Simulation summary

- rhombohedral Li$_2$AgAsI$_6$ in #148, under an applied pressure of 4 GPa: HSE06 hybrid DFT relative volume change -13.40 %
- alpha-trizinc diphosphide, under an applied pressure of 15 GPa: r2SCAN meta-GGA relative volume change -13.55 %